First-principles data

## KScS<sub>2</sub> in P6<sub>3</sub>/mmc
LDA results
remark: without LO-TO splitting
top zone-centre optical mode: 375 1/cm